| crystal | system | functional | remark | result |
|---|---|---|---|---|
| reaction AlH(acac)* → AlH* + acac* on Al/Cu-terminated η2-CuAl(001) (axes b < c < a) | acac: acetylacetonate | RPBE//rev-vdW-DF2 | this method puts whole depositions too far uphill | reaction energy for separately adsorbed reactants and products 0.43 eV |
| hydroxylated hexagonal La₂O₃(0001) with a surface OH concentration of 10.0 × 10¹⁴ cm⁻² | reaction OH* + HCOOH → O2CH* + H2O (surface group's replacement), 1.20 nm² simulation cell | r2SCAN+rVV10 | not checked against measurements; the product isn't quite the equation's | reaction energy with both reactants and products at infinite separation -0.93 eV; energy of the adsorbed products relative to the separated reactants, before desorption -1.33 eV; desorption energy of the gas-phase product 0.41 eV |
| cleavage of hydrogen from surface-bound CH₃CH₂CH₃, with CH₃CH₂CH₂ and H both staying adsorbed, on Mo₅Si₃(110) terminated by silicon | - | r2SCAN+rVV10//rev-vdW-DF2 | not checked against measurements | reaction energy for separately adsorbed reactants and products -0.32 eV |
| the reaction SiH3Cl* → SiH2Cl* + H* on Si-terminated tetragonal WSi2(112) precovered with 4.8 CH3 per nm² | 1.24 nm² cell | r2SCAN+rVV10//rev-vdW-DF2 | not checked against measurements; the surface itself rearranges; the layer rearranges into a higher form than its reference, and a lower one may exist | reaction energy for separately adsorbed reactants and products -0.34 eV |
| elementary step H₂O* + Cl* → HCl* + OH* on Si/Ti-terminated Ti₅Si₃(0001) | - | RPBE//rev-vdW-DF2 | not checked against measurements; the program warned about an electronic state | reaction energy for separately adsorbed reactants and products 0.92 eV |
| Ru(cyclo[CH₂CHCHCHCHCH])(CO)₃* → Ru(CO)₃* + cyclo[CH₂CHCHCHCHCH]* on the Al/Ru-terminated RuAl(110) surface | - | rev-vdW-DF2 | this method puts whole depositions too far uphill; a ligand is bound by another atom than usual | reaction energy for separately adsorbed reactants and products -0.59 eV |
| otherwise clean germanium(001)-2×1, strained by −3.0% in-plane | reaction SiH3* → SiH2* + H* (decomposition of an adsorbed fragment; the group's H moves to a surface Ge atom that is three or more bonds from its site, and its Si atom bonds to a surface Ge atom that is two bonds from its site) at the two atoms of one dimer (Ge-SiH3 and Ge-H), 2.41 nm² simulation cell | r2SCAN+rVV10 | not checked against measurements | ΔE to the best-site product found -0.33 eV |
| the reaction CO* → C* + O* on Al-terminated D023-ZrAl3(110) | - | r2SCAN+rVV10//rev-vdW-DF2 | not checked against measurements | reaction energy for separately adsorbed reactants and products -1.75 eV |
| bond scission of adsorbed (CH₃)₂NNH₂ that gives CH₃N(CH₂)NH₂* and H* on nickel (111) | - | r2SCAN+rVV10//rev-vdW-DF2 | not checked against measurements | reaction energy for separately adsorbed reactants and products -0.17 eV |
| CHCHCHCHC* dissociation to CHCHC* and C₂H₂* on the Si termination of ZrSi₂(021) (c < a < b setting) | - | r2SCAN+rVV10//rev-vdW-DF2 | not checked against measurements | reaction energy for separately adsorbed reactants and products -0.60 eV |
| the reaction ScBr3* + SiH3* → ScBr2* + SiH3Br* on Sc/Si-terminated ScSi(010) (axes c < a < b) | - | r2SCAN+rVV10//rev-vdW-DF2 | this method puts whole depositions too far uphill | reaction energy for separately adsorbed reactants and products 1.75 eV |
| the reaction N2O* → N2* + O* on Ru(0001) precovered with 9.8 CO per nm² | 1.02 nm² cell | r2SCAN+rVV10//rev-vdW-DF2 | not checked against measurements | reaction energy for separately adsorbed reactants and products -2.89 eV |
| cyclo[CH₂CH₂CHCHCH₂CHCHCH]* + O* → cyclo[CCH₂CH₂CHCHCHCH₂CH]* + OH* on Ir(100) | - | optB88-vdW//rev-vdW-DF2 | not checked against measurements | reaction energy for separately adsorbed reactants and products -0.12 eV |
| phosphosilicate glass with one P to eight Si (modelled as Si32P4O74) | reaction P-O + CH3OH → P-OCH3 + H-O of one molecule with one P-O bond, at one 1.58 Å bond picked as typical, with the attacked P bonded to 4 O, and the leaving O to 2 P at an angle of 132° to the bond | r2SCAN on r2SCAN+rVV10 geometries | the same calculation in r2SCAN+rVV10 missed its lab check on reaction energies; the glass is a bond-switching model | reaction energy ΔE referenced to the isolated molecule and the bare glass, negative if favorable 0.30 eV |
| the reaction MoI4* + H* → MoI3* + HI* on Mo/Si-terminated tetragonal MoSi2(110) | - | rev-vdW-DF2 | this method puts whole depositions too far uphill | reaction energy for separately adsorbed reactants and products 1.50 eV |
| the reaction CH3OH* → CH2OH* + H* on Mo(110) precovered with 1.8 CH2CHCHCH2 per nm² | 1.12 nm² cell | optB88-vdW//rev-vdW-DF2 | not checked against measurements; the layer has a lower arrangement that the search missed | reaction energy for separately adsorbed reactants and products -0.61 eV |
| WO(C₂H₅)F₃* → WOF₃* + C₂H₅* on W(110) | - | rev-vdW-DF2 | this method puts whole depositions too far uphill | reaction energy for separately adsorbed reactants and products -0.98 eV |
| clean wurtzite ZnO(101̄0) surface | etch step (*Cl)2(*O)2(*OH)Zn → the surface without it + ZnCl2(g) (ZnCl2 leaving; once the site has reacted with 2 HCl), lateral cell size: 1.34 nm² | rev-vdW-DF2//r2SCAN+rVV10 | not checked against measurements | reaction energy to separated products 2.77 eV |
| the reaction HCOOH* → CHOH* + O* on Rh(111) precovered with 1.9 (EtCp) per nm² | 1.57 nm² cell | r2SCAN+rVV10//rev-vdW-DF2 | not checked against measurements; the slab's lower magnetic state isn't used | reaction energy for separately adsorbed reactants and products 0.23 eV |
| the reaction Pt(acac)2* + H* → Pt(acac)* + Hacac* on Pt(111) | Hacac: acetylacetone (enol), acac: acetylacetonate | r2SCAN+rVV10//rev-vdW-DF2 | this method puts whole depositions too far uphill | reaction energy for separately adsorbed reactants and products 0.35 eV |
| clean GaAs(001)-(2×4)β2 | reaction PH2C(CH3)3(g) → PHC(CH3)3* + H* (dissociative adsorption) at the two atoms of one dimer (bare As and bare As), top-layer dimer, 2.55 nm² cell | HSE06-D3(BJ)//r2SCAN+rVV10 | not checked against measurements | energy of the product relative to the separated reactants -0.55 eV |
| hydroxylated tetragonal SrTiO3(001), SrO-ended, with 3.3 OH that bridge two Sr and 3.3 lattice OH per nm² | etch step *Ti + *OH + HF(g) + HF(g) → *Ti-F + HF(g) + H2O(g) (HF turning OH into H2O, with a second HF as the proton's relay, with its F going to Ti), 1.21 nm² cell | HSE06-D3(BJ)//r2SCAN+rVV10 | not checked against measurements; the surface is metastable, as it has a lower form | energy of the separated products relative to the separated reactants -0.22 eV |
| cleavage of chlorine from surface-bound AlH(CH₃)₂Cl, with AlH(CH₃)₂ and Cl both staying adsorbed, on NiAl(100) terminated by aluminum | - | r2SCAN+rVV10//rev-vdW-DF2 | this method puts whole depositions too far uphill; a bond is so stretched that an adsorbate may be little more than its pieces | reaction energy for separately adsorbed reactants and products -0.26 eV |
| SiI₃N(C(CH₃)(NCH(CH₃)₂))(CH(CH₃)₂)(a) → iPr-amd(a) + SiI₃(a) over NiSi(010) (Ni/Si-terminated, axes b < a < c) | iPr-amd: N,N'-diisopropylacetamidinate | r2SCAN+rVV10//rev-vdW-DF2 | not checked against measurements; the surface itself rearranges; a lower, chelated state may have been missed; an adsorbate has partly split | reaction energy for separately adsorbed reactants and products -3.07 eV |